At the DFT (PBEsol) level, Hf2MoZn2 (#65) shows a density of states within about 0.2 eV of the Fermi level of 0.805 states/eV per atom, a shear modulus (Hill average) of 36.08 GPa, a Young's modulus (Hill average) of 99.20 GPa, a Poisson's ratio (Hill average) of 0.375, a longitudinal speed of sound in a polycrystal of 4.009 km/s and a transverse speed of sound in a polycrystal of 1.794 km/s.
According to r2SCAN meta-GGA, substitutional Ti on the vanadium site (site 1 of 2) in V3Mo5N8 (#187) (11.1% Ti) has a lattice constant a of 2.822 Å, a lattice constant c of 22.11 Å, a mean distance from the doped site to its 6 nearest neighbours of 2.120 Å and a change in volume per atom of 0.534 %.
At the DFT (PBEsol) level, Ta4NiPt3Si4 (#215) shows a volume of 16.8 Å³ per atom.
At the r2SCAN meta-GGA level, the (100) surface plane of K2MnI5 (#107) (8.3 Å film) shows a largest spin moment on one atom of 4.119 μB.